First-principles data

Ce₂O₂BrCl (space group P4mm, No. 99); HSE; magnitude of the largest Ce magnetic moment within atomic spheres: 0.94 μ_B
Ni5IrPt6 (space group Immm); r2SCAN with spin–orbit coupling; orbital contribution to the Ir magnetic moment with spins oriented along the c axis: 0.093 μ_B; orbital magnetic moment of iridium with spins along the b axis: 0.124 μ_B
CuMo₂SbO₈ (space group C2/c, No. 15); r2SCAN with spin–orbit coupling (remark: The undoped crystal's own electrons and holes change the coefficient by 10 μV/K or more up to 10¹⁹ per cm³ at 600 K and up to 10²⁰ at 900 K, and the second set's often at heavier doping and lower temperature too. Those values, of which some even have their sign reversed, hang on the gap, and on giving electrons and holes the same relaxation time. r2SCAN usually makes a gap too narrow. HSE06 gives these bands a gap of 1.51 eV; The holes are so heavy that they may hop rather than move in bands, which the calculation assumes); 600 K undoped thermopower along the axis of third-highest σ: 51 uV/K; 900 K undoped thermopower along the axis of third-highest σ: -155 uV/K
wurtzite AlN (space group P63mc), Hf on Al's site, in the growth that favours it most; r2SCAN with HSE06 band edges (remark: further charges may be stable); defect formation energy at mid-gap: 1.13 eV
C15H11Br2CuN2O (space group P-1); r2SCAN+rVV10 shifted to the HSE06 gap; α_dir(589 nm): 13 per μm
Cd₅OS₄ (space group I4̄m2, No. 119), S on the O site; r2SCAN with HSE06 band edges (remark: Its formation energy is below zero at every Fermi level, so either the crystal takes up this defect in bulk, or a competing phase that would limit it isn't listed); donor level (0/+1) above E_v: 0.17 eV
ScAg₄/F-terminated diamond(001) contact; r2SCAN with HSE06 band edges (remark: this method failed its lab check); Φ_Bn: 0.37 eV
BaV₂TeO₈ (space group P2₁/c, No. 14), substitutional Mo on the vanadium site, site 4e at 0.49 0.16 0.41, in the growth that favours it most; r2SCAN with HSE06 band edges; defect formation energy at mid-gap: 0.46 eV
Mg₅Te₄Se (space group P3m1, No. 156), conduction electrons; r2SCAN with spin–orbit coupling; thermopower at 900 K for a doping level of 1e+18 cm⁻³: -442 uV/K; thermopower at 900 K for a doping level of 1e+19 cm⁻³: -245 uV/K; thermopower at 900 K for a doping level of 1e+20 cm⁻³: -71 uV/K
KSnH (space group P2₁/m, No. 11); r2SCAN+rVV10 shifted to the HSE06 gap; α_dir(589 nm): 15 per μm
Ba(OH)I (space group Pnma), F on O's site, in the growth that favours it most; r2SCAN+rVV10 with HSE06 band edges; E_f(q = +1, E_F = E_VBM): -0.23 eV
alpha-PbO, substitutional vanadium on the Pb site; r2SCAN+rVV10 with HSE06 band edges (remark: further charges may be stable); donor ionization energy (0/+1): 0.10 eV